DFT results

r2SCAN meta-GGA run on HfTi2Ir3 [P4/mmm] finished: Ti quadrupolar coupling constant C_Q (absolute value) = 5.76 MHz, highest NQR transition frequency for Ti = 1.23 MHz
r2SCAN meta-GGA run on Li4TaO5 [I4/m] finished: Ta quadrupolar coupling constant C_Q (absolute value) = 2500 MHz, highest NQR transition frequency for Ta = 536 MHz
r2SCAN meta-GGA run on Sr2Cu3InGa4 [P-4m2] finished: In quadrupolar coupling constant C_Q (absolute value) = 94.5 MHz, highest NQR transition frequency for In = 15.7 MHz
r2SCAN meta-GGA run on EuNi2Sb2 [I4/mmm] finished: Ni quadrupolar coupling constant C_Q (absolute value) = 2.36 MHz, highest NQR transition frequency for Ni = 1.18 MHz, principal component of the electric field gradient at the antimony site = 21.6 ×10²¹ V/m², antimony electric field gradient (EFG) asymmetry parameter = 0.00, Sb quadrupolar coupling constant C_Q (absolute value) = 283 MHz, highest NQR transition frequency for Sb = 84.9 MHz
r2SCAN+U+rVV10 run on K2CuBr4 [P4/mmm] finished: Cu quadrupolar coupling constant C_Q (absolute value) = 26.1 MHz, highest NQR transition frequency for Cu = 13.0 MHz, principal component of the electric field gradient at the bromine site = 28.1 ×10²¹ V/m², bromine electric field gradient (EFG) asymmetry parameter = 0.24, Br quadrupolar coupling constant C_Q (absolute value) = 210 MHz, highest NQR transition frequency for Br = 106 MHz
r2SCAN meta-GGA run on La2MgIr4Ge3 [P-4m2] finished: Mg quadrupolar coupling constant C_Q (absolute value) = 0.457 MHz, highest NQR transition frequency for Mg = 0.137 MHz
r2SCAN meta-GGA run on Hf5GaSb3 [P63/mcm] finished: Sb quadrupolar coupling constant C_Q (absolute value) = 53.1 MHz, highest NQR transition frequency for Sb = 14.5 MHz
r2SCAN meta-GGA run on LaScGa4 [P6/mmm] finished: Sc quadrupolar coupling constant C_Q (absolute value) = 5.50 MHz, highest NQR transition frequency for Sc = 1.18 MHz, principal component of the electric field gradient at the gallium site = 3.40 ×10²¹ V/m², gallium electric field gradient (EFG) asymmetry parameter = 0.00, Ga quadrupolar coupling constant C_Q (absolute value) = 14.1 MHz, highest NQR transition frequency for Ga = 7.03 MHz
r2SCAN+U run on wurtzite CoO [P63mc] finished: O quadrupolar coupling constant C_Q (absolute value) = 0.099 MHz, highest NQR transition frequency for O = 0.026 MHz
r2SCAN meta-GGA run on NiPdBi2 [P-3m1] finished: Pd quadrupolar coupling constant C_Q (absolute value) = 90.5 MHz, highest NQR transition frequency for Pd = 27.2 MHz, principal component of the electric field gradient at the bismuth site = 11.6 ×10²¹ V/m², bismuth electric field gradient (EFG) asymmetry parameter = 0.00, Bi quadrupolar coupling constant C_Q (absolute value) = 118 MHz, highest NQR transition frequency for Bi = 19.7 MHz
r2SCAN meta-GGA run on Ba2HfO4 [Pbam] finished: Hf quadrupolar coupling constant C_Q (absolute value) = 2804 MHz, highest NQR transition frequency for Hf = 548 MHz
r2SCAN+U run on Ba2CuMn2F14 [C2/c] finished: Cu quadrupolar coupling constant C_Q (absolute value) = 87.3 MHz, highest NQR transition frequency for Cu = 47.2 MHz, principal component of the electric field gradient at the manganese site = 3.08 ×10²¹ V/m², manganese electric field gradient (EFG) asymmetry parameter = 0.30, Mn quadrupolar coupling constant C_Q (absolute value) = 24.6 MHz, highest NQR transition frequency for Mn = 7.24 MHz
r2SCAN+rVV10 run on KSmS2 [R-3m] finished: S quadrupolar coupling constant C_Q (absolute value) = 0.084 MHz, highest NQR transition frequency for S = 0.042 MHz
r2SCAN meta-GGA run on CaPd4Si4 [P42/nmc] finished: Pd quadrupolar coupling constant C_Q (absolute value) = 18.0 MHz, highest NQR transition frequency for Pd = 5.14 MHz, principal component of the electric field gradient at the silicon site = -3.60 ×10²¹ V/m², silicon electric field gradient (EFG) asymmetry parameter = 0.55
r2SCAN+U run on BiMn2O2(AsO4) [Pnma] finished: As quadrupolar coupling constant C_Q (absolute value) = 9.95 MHz, highest NQR transition frequency for As = 5.32 MHz
r2SCAN meta-GGA run on HfTiAs [Pnma] finished: Ti quadrupolar coupling constant C_Q (absolute value) = 10.3 MHz, highest NQR transition frequency for Ti = 2.13 MHz, principal component of the electric field gradient at the arsenic site = 5.81 ×10²¹ V/m², arsenic electric field gradient (EFG) asymmetry parameter = 0.11, As quadrupolar coupling constant C_Q (absolute value) = 43.7 MHz, highest NQR transition frequency for As = 21.9 MHz
r2SCAN+rVV10 run on La2ScAs2 [P4/mbm] finished: Sc quadrupolar coupling constant C_Q (absolute value) = 4.05 MHz, highest NQR transition frequency for Sc = 0.868 MHz, principal component of the electric field gradient at the arsenic site = 3.41 ×10²¹ V/m², arsenic electric field gradient (EFG) asymmetry parameter = 0.01, As quadrupolar coupling constant C_Q (absolute value) = 25.6 MHz, highest NQR transition frequency for As = 12.8 MHz
r2SCAN meta-GGA run on UCoGe [P63/mmc] finished: Ge quadrupolar coupling constant C_Q (absolute value) = 21.9 MHz, highest NQR transition frequency for Ge = 3.64 MHz
r2SCAN meta-GGA run on BaCa2Ga2Al3 [P63/mmc] finished: Ca quadrupolar coupling constant C_Q (absolute value) = 0.064 MHz, highest NQR transition frequency for Ca = 0.014 MHz, principal component of the electric field gradient at the gallium site = -2.97 ×10²¹ V/m², gallium electric field gradient (EFG) asymmetry parameter = 0.00, Ga quadrupolar coupling constant C_Q (absolute value) = 12.3 MHz, highest NQR transition frequency for Ga = 6.13 MHz
r2SCAN meta-GGA run on ScZrPdZn [P4mm] finished: Zr quadrupolar coupling constant C_Q (absolute value) = 8.38 MHz, highest NQR transition frequency for Zr = 2.52 MHz, principal component of the electric field gradient at the palladium site = -3.66 ×10²¹ V/m², palladium electric field gradient (EFG) asymmetry parameter = 0.00, Pd quadrupolar coupling constant C_Q (absolute value) = 58.4 MHz, highest NQR transition frequency for Pd = 17.5 MHz
r2SCAN meta-GGA run on CaMgCu [Cmcm] finished: Mg quadrupolar coupling constant C_Q (absolute value) = 7.19 MHz, highest NQR transition frequency for Mg = 2.15 MHz, principal component of the electric field gradient at the copper site = 1.78 ×10²¹ V/m², copper electric field gradient (EFG) asymmetry parameter = 0.47, Cu quadrupolar coupling constant C_Q (absolute value) = 9.47 MHz, highest NQR transition frequency for Cu = 4.91 MHz
r2SCAN meta-GGA run on ScTi2Ru3 [P4/mmm] finished: Ti quadrupolar coupling constant C_Q (absolute value) = 0.356 MHz, highest NQR transition frequency for Ti = 0.076 MHz
r2SCAN meta-GGA run on Pd2InGe [P21/m] finished: In quadrupolar coupling constant C_Q (absolute value) = 154 MHz, highest NQR transition frequency for In = 25.4 MHz, principal component of the electric field gradient at the germanium site = -7.42 ×10²¹ V/m², germanium electric field gradient (EFG) asymmetry parameter = 0.38, Ge quadrupolar coupling constant C_Q (absolute value) = 35.1 MHz, highest NQR transition frequency for Ge = 5.79 MHz
r2SCAN+U run on KMnHP3O10 [C2/c] finished: Mn quadrupolar coupling constant C_Q (absolute value) = 54.0 MHz, highest NQR transition frequency for Mn = 15.7 MHz, principal component of the electric field gradient at the hydrogen site = 0.56 ×10²¹ V/m², hydrogen electric field gradient (EFG) asymmetry parameter = 0.58, H quadrupolar coupling constant C_Q (absolute value) = 0.039 MHz, highest NQR transition frequency for H = 0.035 MHz
r2SCAN meta-GGA run on LiEu(SO4)2 [P-4n2] finished: S quadrupolar coupling constant C_Q (absolute value) = 3.30 MHz, highest NQR transition frequency for S = 1.68 MHz
r2SCAN meta-GGA run on YbNiGa [Pnma] finished: Ga quadrupolar coupling constant C_Q (absolute value) = 16.3 MHz, highest NQR transition frequency for Ga = 8.79 MHz
r2SCAN+rVV10 run on KZnPuSe3 [Cmcm] finished: Zn quadrupolar coupling constant C_Q (absolute value) = 11.7 MHz, highest NQR transition frequency for Zn = 3.46 MHz
r2SCAN+rVV10 run on Na2ZnHf2Se6 [C2/m] finished: Zn quadrupolar coupling constant C_Q (absolute value) = 7.66 MHz, highest NQR transition frequency for Zn = 2.29 MHz, principal component of the electric field gradient at the hafnium site = -2.55 ×10²¹ V/m², hafnium electric field gradient (EFG) asymmetry parameter = 0.33, Hf quadrupolar coupling constant C_Q (absolute value) = 208 MHz, highest NQR transition frequency for Hf = 44.0 MHz
r2SCAN meta-GGA run on HfZrAs2 [P63mc] finished: Zr quadrupolar coupling constant C_Q (absolute value) = 13.5 MHz, highest NQR transition frequency for Zr = 4.05 MHz
r2SCAN meta-GGA run on CaMg2In8 [C2/m] finished: Mg quadrupolar coupling constant C_Q (absolute value) = 0.867 MHz, highest NQR transition frequency for Mg = 0.258 MHz
r2SCAN meta-GGA run on BiMgO2F [P21/m] finished: Mg quadrupolar coupling constant C_Q (absolute value) = 4.24 MHz, highest NQR transition frequency for Mg = 1.21 MHz, principal component of the electric field gradient at the fluorine site = -2.04 ×10²¹ V/m², fluorine electric field gradient (EFG) asymmetry parameter = 0.75
r2SCAN meta-GGA run on BaMgAl3 [I-4m2] finished: Mg quadrupolar coupling constant C_Q (absolute value) = 5.95 MHz, highest NQR transition frequency for Mg = 1.78 MHz